Simulation summary

[GGA-PBEsol] F at the Σ7 (0001) twist GB in hcp Ru, A = 1.33 nm² per solute (remark: the same calculation in r2SCAN missed its lab check): minimum segregation energy over all sites, relative to a substitutional site in bulk Ru (negative if bound) = -1.56 eV
[GGA-PBEsol] Pt at the coincidence interface of Ru(0001) with β-Si3N4(0001), one solute atom per 1.58 nm², matched at 25:3 surface cells, rotated by 30°, Si3N4 strained by 2.6% and 2.6% (remark: not checked against measurements; an idealized interface, with no sites tried inside the Si3N4): minimum segregation energy over all sites, relative to a substitutional site in bulk Ru (negative if bound) = -0.65 eV
[GGA-PBEsol] Sn at the coincidence boundary between Ru (0001) and WC-prototype TaN (0001) terminated by N, one solute atom per 1.01 nm², with TaN strained 2.2% and 2.2% to fit a 16:13 surface-cell match at 13.9° rotation (remark: not checked against measurements; an idealized interface, with no sites tried inside the TaN): minimum segregation energy over all sites, relative to a substitutional site in bulk Ru (negative if bound) = -0.46 eV